When aluminum-doped GaSb (F-43m) with a dopant concentration of 5.5×10²⁰ atoms/cm³ (3.12% of the gallium replaced) (ordered array of neutral impurities with -43m local symmetry, at the pure host's r2SCAN+rVV10 lattice parameters) is calculated with r²SCAN (remark: not checked against measurements), the average first-shell distance around aluminum is 2.655 Å, the off-centre displacement of aluminum is 0.00 Å and the ⟨dNN⟩ of the replaced atom in the pure host is 2.643 Å.